| compound | space group | case | method | result |
|---|---|---|---|---|
| rhombohedral Y-Sc-Pd-In compound YSc₂Pd₄In | R-3m, no. 166 | (10-10)-oriented surface, 6.7 Å film | r²SCAN+D3(BJ) | density of states within about 0.2 eV of the Fermi level 0.691 states/eV per atom |
| monoclinic trisilver tetroxide | P2₁/c, no. 14 | (010)-oriented surface, 4.6 Å film | GGA-PBEsol | density of states within about 0.2 eV of the Fermi level 0.865 states/eV per atom |
| Y3PTe2 | - | (10-10) film, about 11 Å thick (on the ordered crystal's own axes) | DFT-LDA | density of states within about 0.2 eV of the Fermi level 0.605 states/eV per atom |
| tetragonal Er-Au compound ErAu₄ | I4/m, no. 87 | - | GGA-PBEsol | density of states within about 0.2 eV of the Fermi level 1.639 states/eV per atom; spin polarisation near the Fermi level -81.65 %; largest spin moment on one atom 2.608 μB |